First-principles data

1. Zn3SnS4 (space group P4/mmm): r2SCAN volume 18.3 Å³/atom
2. ScBiO4 (space group P2/c): HSE06 volume 12.5 Å³/atom
3. Sc2MnNi2Sn (space group P-3m1): r²SCAN+rVV10 volume 16.2 Å³/atom
4. GaScIn2N4 (space group Cmmm): HSE06 volume 11.5 Å³/atom
5. SrMg3Ag2 (space group P6/mmm): PBEsol volume 23.5 Å³/atom
6. WZr2S3Se3 (space group P3m1): GFN1-xTB (tight binding) (remark: doubtful: it relaxed to a cell whose proportions differ from the given one's by over 8%) volume 21.2 Å³/atom
7. TaMn4Ru (space group F-43m), -1% biaxial strain in the (111) plane: r2SCAN volume 12.0 Å³/atom
8. Na2Be2AsP (space group C2/m): r2SCAN volume 17.9 Å³/atom
9. Si7C (space group I-42m), P = 5 GPa: r2SCAN volume 16.5 Å³/atom
10. BTe (space group P-3m1): HSE06+D3 volume 21.2 Å³/atom
11. WRu2Ni (space group P4/mmm), uniaxial strain ε = +2% along [001]: r2SCAN volume 13.4 Å³/atom
12. D022-Mn3Ga, uniaxial strain ε = +2% along [001]: PBEsol volume 12.0 Å³/atom